Ag3PTe4 [P-43m] was studied in r2SCAN meta-GGA, where its average volume per atom equals 30.6 A^3/atom.